Simulation summary

3R-MoSe2, sheet, 2-layer slab by HSE06@PBE => theoretical minimum direct energy gap 2.099 eV [experiment: bulk MoSe2 (P63/mmc): smallest direct gap = 1.55 eV (single crystal, 300 K, A exciton transition energy, exciton binding not added, piezoreflectance)]
ScGa2Al3N6 [Cm], neutral Ga vacancy (site 1 of 2), 36-atom cell by DFT-PBE => net μ_spin per cell 3.001 Bohr magnetons, largest atomic spin magnetic moment 0.433 Bohr magnetons
B2 ZnCu, aluminum dopant on a zinc site (Al_Zn), sublattice concentration 1/16 by DFT-PBE => substitutional energy -0.33 eV
In2Te2S [Cm, monoclinic] by DFT-PBE => cell length a 14.33 Å, cell length b 4.262 Å, lattice constant c 6.188 Å, density 4.944 g/cm³, average nearest-neighbor distance 2.661 Å, β angle of the conventional unit cell 113.3 °
InGaAs2 [P3m1] by DFT-PBEsol => volume per atom 25.4 Å^3/atom
ordered AlP0.5As0.5 [R3m, rhombohedral], (11-20) facet, 3.9 Å slab by DFT-PBEsol => ionisation energy 5.85 eV
ferroelectric orthorhombic HfO2, (010) facet, 5.1 Å slab by MACE-MPA-0 (machine-learned potential) => surface energy 1.44 J/m2
CoCl2 [C2/m] by hybrid DFT (HSE06) => largest atomic spin magnetic moment 2.690 Bohr magnetons [experiment: CoCl2 (rhombohedral, R-3m): ordered moment = 3.1 μB (for Co, neutron diffraction)]
SnSi2CGe2 [Cm, monoclinic] by SCAN => electronic density of states near the Fermi level (within about 0.4 eV) 0.134 states/eV per atom
WO3 [Pm-3m, cubic], nitrogen dopant on an oxygen site (N_O), sublattice concentration 1/24 by DFT-PBEsol => net μ_spin per cell 1.07 Bohr magnetons, largest atomic spin magnetic moment 0.263 Bohr magnetons
ordered Sn0.5Ge0.5O2 [P-42_1m, tetragonal], (100) facet, 6.9 Å slab by DFT-PBEsol => ionisation energy 8.07 eV
Pt3TiSSe7 [Pm, monoclinic] by DFT-PBE => electronic density of states near the Fermi level (within about 0.4 eV) 0.171 states/eV per atom
MgCd2C3N6 [C2/m], (010) surface, 5.2 Å film by DFT-PBEsol => ionisation energy 5.08 eV
In2MnFeO6 [P-6m2] by DFT-PBEsol (remark: not the ground state) => electronic density of states near the Fermi level (within about 0.4 eV) 0.186 states/eV per atom, DOS spin polarization near E_F -11.90 %, largest atomic spin magnetic moment 3.658 Bohr magnetons
orthorhombic CuSrO2, (001) facet, 5.9 Å slab by DFT-PBEsol => workfunction 3.43 eV
PtPdSe4 [P21/c], I substituting for Se (site 2 of 2), 1 in 16 by DFT (LDA) (remark: doubtful) => net μ_spin per cell 0.000 Bohr magnetons, largest atomic spin magnetic moment 0.000 Bohr magnetons
α-NaFeO2-type BiKS2, (10-10) facet, 4.8 Å slab by DFT (r2SCAN) => ionisation energy 4.21 eV
MgZnCd3O5 [Cm] by DFT-PBEsol => E_f -1.41 eV/atom
ordered CdSe0.5Te0.5 [R3m, rhombohedral], gold dopant on a cadmium site (Au_Cd) (next to 3 Se and 1 Te), sublattice concentration 1/14 by DFT-PBEsol => cell length a 4.408 Å, lattice constant c 21.75 Å, ΔV_atom/V_atom -1.139 %
In2GaAlN4 [Pm] by DFT (LDA) => volume per atom 12.9 Å^3/atom
Ga2Se3, (010) film, around 12 angstroms thick, outermost selenium swapped out for tellurium by DFT-PBEsol => conduction band minimum below the vacuum level 4.06 eV
RhTe2 [Pa-3, cubic], neutral rhodium vacancy (V_Rh), 24-atom supercell by DFT (r2SCAN) => average outward relaxation of the first-neighbor shell around the defect 0.005 Å, largest atomic shift in the host crystal 0.075 Å
zinc blende GaAs [F-43m, cubic], (110) facet, 14.2 Å slab by PBE+D3(BJ) => ionisation energy 4.89 eV [experiment: ionisation energy = 5.56 eV (single crystal, (110) face, cleaved surface, photoelectric yield)]
SnMoS4 [P-6m2, hexagonal], antimony dopant on a tin site (Sb_Sn), sublattice concentration 1/4 by PBE+D3(BJ) => substitutional energy 0.83 eV